DFT results

γ-indium(II) selenide (R3m) (+2.25% strain applied along the [11-20] axis) was studied in PBE+D3(BJ), where its lowest zone-centre optic mode frequency (negative when imaginary) equals 37.78 1/cm.

Within PET-OMat-S+D3(BJ) (machine-learned potential), HfTi2VO8 (Cm) is found to have a lowest zone-centre optic mode frequency (negative when imaginary) of 77.49 1/cm.

GeSi3 (C2) ((001)-plane biaxial strain: -3%) was studied in GFN1-xTB (tight binding), where its lowest zone-centre optic mode frequency (negative when imaginary) equals 65.31 1/cm.

Within PBEsol, WO3 (P4/nmm) (-3% biaxial strain in the (001) plane, other dimensions held) is found to have a lowest zone-centre optic mode frequency (negative when imaginary) of -174.8 1/cm.

PdNiSi (F-43m) was studied in LDA, where its lowest zone-centre optic mode frequency (negative when imaginary) equals 216.7 1/cm.

Within CHGNet 0.3.0 (machine-learned potential), NiAs-type CuSn (P6_3/mmc) is found to have a lowest zone-centre optic mode frequency (negative when imaginary) of 63.61 1/cm.

Within PBEsol, cubic perovskite barium zirconium oxide is found to have a lowest zone-centre optic mode frequency (negative when imaginary) of 96.94 1/cm and an ε_∞ (isotropic average) of 4.938. Experimentally, BaZrO3 (Pm-3m) has an electronic permittivity of 4.

Within r2SCAN+rVV10, TiSnS4 (P-3m1) (+1.6% biaxial strain in the (0001) plane) is found to have a lowest zone-centre optic mode frequency (negative when imaginary) of 29.18 1/cm.